Simulation summary

formula  symmetry  functional  remark  KScSe2–KScTe2 mixing energy (R-3m endmembers as reference) [meV/atom]
KScTeSe  P1, triclinic  r2SCAN+D3(BJ)-ATM  doubtful: it includes the strain energy of another functional's geometry  19.01